HSE06 on r²SCAN geometries gives an interstitial Tl in fluorinated silica glass (SiOF) containing 7% F (net charge +1, mean of the cells) (remark: not checked against measurements; the glass is a bond-switching model) a migration energy barrier to a distance of 10 Å, referenced to the lowest site of 1.24 eV.

r²SCAN+rVV10 predicts that the band of the bend of SiH bonded to three Si (2 modes per cell) beside the reacting site before the step SiH2Cl2(g) → SiH2Cl* + Cl* (at two neighbouring top atoms (bare Si and bare Si)) on otherwise hydrogen-terminated Si(111) surface (supercell cross-section 1.2 nm²) (remark: not checked against measurements) has an integrated IR absorption intensity per cell, polarised along the surface normal of 0.0 km/mol.

HSE06 on r²SCAN+rVV10 geometries predicts that Sr/Ta co-doped tetragonal ZrO2 (P42/nmc) with 6.25% Sr and 12.5% Ta on the cation sites (fully relaxed, single Zr26Ta4Sr2O64 SQS) (remark: not checked against measurements; the tetragonal cell is distorted, and is tetragonal only on average) has a highest occupied state relative to that of the ferroelectric Pca2_1 phase (anion alignment) of -0.03 eV and a lowest unoccupied level relative to that of the polar Pca21 phase, aligned at the anions of 0.21 eV.

r2SCAN meta-GGA predicts that an O atom (bonded to 3 Ga; 3.31 Å from the defect) at an O vacancy holding two H (charge 0; as two H on metals; the missing O was bonded to 2 Ga and 2 Zn; nearest metals Ga at 2.2 Å, Ga at 2.4 Å, Zn at 2.5 Å, Zn at 2.6 Å and Ga at 3.6 Å) in gallium zinc oxide (amorphous, 2 Ga per 1 Zn) (remark: not checked against measurements; a learned potential made the glass; with the core hole its sign may differ) has an initial-state contribution to the O 1s binding energy shift from the average over O atoms in the defect-free film of 0.15 eV and an initial-state O 1s core-level binding energy shift relative to the same atom in the defect-free structure of -0.92 eV.

harmonic transition-state theory on optB88-vdW//rev-vdW-DF2 gives the reaction cyclo[C(O)CCHCHCHCH]* → cyclo[C(O)CCCHCHCH]* + H* on Ir(100) (remark: the same calculation in rev-vdW-DF2 missed its lab check on barriers) a log₁₀ of the forward rate constant kf (s⁻¹) at 200 °C of 9.0, a log₁₀ of the forward rate constant kf (s⁻¹) at 300 °C of 9.9, a log₁₀ of the forward rate constant kf (s⁻¹) at 400 °C of 10.4 and a log10 of the reverse rate coefficient in s⁻¹ per surface site at 300 °C, for unit coverages of the reacting species of 7.3.

r²SCAN+rVV10 predicts that one C atom on free-standing graphene with a Stone-Wales defect (transition-state structure for through-plane transport) (remark: bonds of the sheet break open; changing places with one of the sheet's atoms may be far easier) has a distance d from the membrane midplane of 1.10 angstrom, a Bader charge on C of -0.12 e, a local moment of C in the PAW sphere of 0.00 μB, a shortest distance from the guest C to the sheet's C of 1.39 Å, a maximum atomic displacement in the sheet of 0.55 angstrom and an E_def(sheet) of 4.20 eV.

r²SCAN+rVV10//rev-vdW-DF2 gives atomic Ni surface species on the Al-terminated (100) face of NiAl (remark: the same calculation in rev-vdW-DF2 missed its lab check) a ΔEf (reference: Ni(s)) of 0.05 eV.

PBE0-D3(BJ)//ωB97X-D3(BJ) gives the gas-phase dissociative ionization e⁻ + LaCl2(OtBu) → LaCl2⁺ + OtBu + 2 e⁻ (remark: not checked against measurements) a thermochemical reaction threshold ΔE(0 K) of 10.84 eV.

HSE06 hybrid DFT predicts that N on Si's site near the interface of pseudomorphic Si0.75Ge0.25 on Si(001) (Si0.75Ge0.25 side of interface 1, d = 0.3 Å) (remark: one site in one model; this method missed its lab check) has a +1/0 trap level above the Si0.75Ge0.25 valence band edge of 0.04 eV and a 0/-1 trap level above the Si0.75Ge0.25 valence band edge of 0.58 eV.

r²SCAN+rVV10 predicts that the reaction Si-O + H2 → Si-H + H-O of one molecule with one Si-O bond in glassy Zn2SiO4 (product, at a typical 1.68 Å Si–O bond, attacked Si bonded to 4 O, leaving O to 1 Si and 3 Zn at 87°, 108° and 108° to the bond) (remark: a learned potential made the glass; other bonds change too; reducing the cations instead may be far more favourable) has a leaving-group distance d(Si–O_lg) at the attacked Si of 3.12 angstrom, a distance of the molecule's attacking hydrogen atom from the attacked silicon atom of 1.45 angstrom, an internuclear distance r between the attacking and transferred H atoms of the molecule of 2.97 angstrom and an O(leaving)–H(transferred) distance of 0.97 angstrom.

r2SCAN meta-GGA gives an In atom (bonded to 5 O at 2.07 to 2.22 Å) in indium gallium oxide (amorphous, 1 In per 1 Ga) (quenched sample no. 5, free of defects) (remark: such values missed their lab check, which had only other elements; a learned potential made the glass) a nuclear quadrupole interaction constant C_Q(¹¹⁵In) of 184 MHz and an EFG asymmetry parameter η of 0.23.

RPBE//rev-vdW-DF2 gives the surface reaction Ni(tmeda)Cl2(a) + AlH3(a) → Ni(tmeda)Cl(a) + AlH3Cl(a) on a slab of Al-terminated Ni2Al3(10-11) (tmeda: tetramethylethylenediamine) (remark: this method puts whole depositions too far uphill) a reaction energy with each species adsorbed separately of -0.73 eV.